Simulation summary

We ran r²SCAN on a freestanding 0.62-nm-thick (111)-oriented thin film of nickel disilicide (NiSi2) in Fm-3m (6 atomic planes, both sides ending in Si 0.78 Å above the adjacent Ni plane as cut, ordered H overlayer adsorbed on the upper side at 8 atoms nm⁻², current in the [1-21] direction at 300 K) (remark: not checked against measurements; magnetic here, unlike the bulk, perhaps spuriously) and found that its σ/σ_bulk in the constant relaxation time approximation with τ = τ_bulk is 1.02.